Calculated properties

Task: estimate the PBE0-D3(BJ)//ωB97X-D3(BJ) result for the gas-phase reaction WCl5 + C6H5OH → W(OC6H5)Cl4 + HCl (second reactant: a molecular model of a phenolic hydroxyl; surface modeled: an oxidised carbon mask, or a resist) (remark: not checked against measurements; strong spin-orbit coupling is left out).
Answer: activation enthalpy ΔH‡ at 298 K for the doublet pathway from isolated reactants 0.8 kJ mol⁻¹

Task: estimate the PBE0-D3(BJ)//ωB97X-D3(BJ) result for the gas-phase ion-pair formation e⁻ + CuCl(SMe2) → Cu(SMe2)⁺ + Cl⁻ + e⁻ (remark: not checked against measurements).
Answer: thermodynamic threshold (T = 0 K) 7.03 eV

Task: estimate the ωB97M-V//ωB97X-D3(BJ) result for the gas-phase dissociation InMe(NH2)⁺ → In(NH2) + CH3⁺ (remark: not checked against measurements).
Answer: energy of dissociation at 0 K 4.35 eV

Q: What does r2SCAN+rVV10 give for one Ni atom on a free-standing trigonal-prismatic (1H) WS$_2$ monolayer lacking one S atom in the upper face and the S atom directly beneath it (relaxed adsorbed position, 79 atoms per periodic cell of the sheet)?
A: The E$_{HOMO}$ − E$_{vac}$ (atom side) is -5.68 eV and the ε$_{LUMO}$ relative to E$_{vac}$ on the atom's side is -4.29 eV.

Task: estimate the r2SCAN result for an O atom (neighbours Ga at 1.89 Å (which has 3 O), Ga at 1.93 Å (4 O), Ga at 2.09 Å (5 O), In at 2.35 Å (6 O); 3.69 Å from the defect) at an O vacancy holding one H (charge 0; as H on metal; the missing O was bonded to 2 Ga; nearest metals Ga at 1.6 Å, Ga at 1.9 Å, Ga at 2.6 Å, In at 3.2 Å and Ga at 3.5 Å) in amorphous In-Ga oxide (In:Ga = 1:2) (remark: a learned potential made the glass; it may ionize in a larger cell; this form is never the stable one in HSE06).
Answer: spin-up minus spin-down s-electron count in the atomic PAW sphere 0.007 electrons and p spin population ρ$_p$ inside the atom's PAW sphere 0.050 electrons

Task: estimate the ωB97M-V//ωB97X-D3(BJ) result for the gas-phase ion-pair formation e⁻ + AlCl3(SMe2) → AlCl3⁻ + Me2S⁺ + e⁻ (remark: not checked against measurements).
Answer: thermodynamic threshold (T = 0 K) 8.58 eV

Q: What does r2SCAN+rVV10 give for the reaction MoCl5 → MoCl4* + Cl* at a full inhibitor layer of 1,2,4-triazole (bound by triazole → C2H3N3*; 2.7 per nm²) on bare W(110) (1.48 nm² cell) (remark: not checked against measurements; an unconfirmed saddle; the inhibitors move aside, over an unknown barrier)?
A: The E$_{TS}$ relative to the separated reactants is -3.34 eV and the transition-state energy difference between the inhibited and uninhibited surfaces (inhibited − uninhibited, each at its best site) is 3.41 eV.

Task: estimate the r2SCAN+rVV10 result for a head-to-tail 90° (101) domain wall in tetragonal PbTiO$_3$ containing a substitutional Ca_Pb defect (charge state 0, defect at fractional coordinates (0, 0, 0) of the nonpolar parent cell, one defect per 89 Å² of domain wall) (remark: not checked against measurements).
Answer: domain-wall binding energy of the defect (positive = bound) 0.002 eV and absolute domain-to-domain energy difference of the defect 0.000 eV

Task: estimate the r2SCAN ΔSCF result for an O atom (neighbours In at 2.08 Å (which has 6 O), In at 2.10 Å (5 O), In at 2.14 Å (5 O); 2.88 Å from the defect) at an O vacancy (charge 0; the missing O was bonded to 3 In; nearest metals In at 1.6 Å, In at 2.0 Å, In at 2.3 Å, In at 3.6 Å and In at 3.6 Å) in amorphous In-Zn-O with In:Zn = 2:1 (remark: not checked against measurements; a learned potential made the glass; it may ionize in a larger cell).
Answer: O 1s core-level binding energy shift relative to the O average in the defect-free film -0.19 eV

Q: What does vdW-DF2 give for O adatom on clean Co(0001) (coverage of 1.19 nm⁻²)?
A: The shortest bond from adsorbate O to surface Co is 1.89 Å.

Task: estimate the TASK result for amorphous Ga-Zn-O (Ga:Zn = 1:1) (remark: a learned potential made the glass; not checked against measurements).
Answer: average effective mass of electrons 0.326 m0

Q: What does scalar-relativistic r2SCAN give for a pair of neutral N and Al atoms in vacuum (most stable electronic state found, plus sign indicates excess positive charge on the Al side)?
A: The dipole moment with the atoms 1.3 Å apart is 3.55 D, the dipole moment with the atoms 1.4 Å apart is 3.88 D and the dipole moment with the atoms 1.5 Å apart is 2.51 D.

Q: What does optB88-vdW//rev-vdW-DF2 give for the reaction Al(CH3)3* → Al(CH3)2* + CH3* on Al-terminated θ-CuAl2(001) precovered with 1.6 hfac per nm² (1.83 nm² cell, hfac: hexafluoroacetylacetonate) (remark: the same calculation in rev-vdW-DF2 missed its lab check on clean surfaces' barriers; the barrier may be far too high, as the path may not begin at the reactant's lowest pose; the surface itself rearranges; the layer rearranges into a higher form than its reference, and a lower one may exist)?
A: The apparent activation energy relative to the gas-phase reactant is -0.62 eV.

Task: estimate the ωB97X-D3(BJ) result for gaseous AlMe(NEtMe)⁻ (singlet, anion of: (ethylmethylamido)(methyl)aluminium).
Answer: zero-point energy 3.933 eV

Task: estimate the PBEsol result for the Ruddlesden-Popper phase Sr$_5$Ti$_4$O$_{13}$ ((001) film at +3% biaxial strain, space group Cmc21, the ideal Ruddlesden-Popper cell's axes a ≤ b, single domain at 0 K and fixed strain) (remark: the same calculation in r2SCAN+rVV10 missed its lab check; the cell is polar, so this may be a frozen ferroelectric's response).
Answer: minimum eigenvalue of the total (electronic + ionic) dielectric tensor 31.2, median eigenvalue of the static permittivity tensor ε$_s$ 37.0 and largest principal static dielectric constant 61.1

Task: estimate the r2SCAN result for Al on a lattice site complexed with B on a lattice site in c-Si (charge state -1, C_3v symmetry).
Answer: mean bond length d_B–Si from the defect B to its 3 nearest Si atoms (64-atom host supercell, 1×1×1 k-mesh) 2.053 Å, Al–B bond length at the defect (64-site supercell, single k-point) 2.246 Å and total spin magnetic moment 1 μ_B